Computed values

compound	symmetry	method	solar absorption efficiency of a flat surface [%]	plasmonic quality factor −ε_1/ε_2 at 800 nm	reflectance R at λ = 800 nm [%]	T_vis (daylight, 10 nm thick film) [%]	reflectivity difference ΔR between polarisations at λ = 800 nm [points]
MnP-type PtGe	Pnma	r2SCAN	46	0.00	49	21	11